{"formula": "BaTl2", "sg": "P6_3/mmc, no. 194", "xc": "PBEsol", "enthalpy of formation [eV/atom]": -0.46}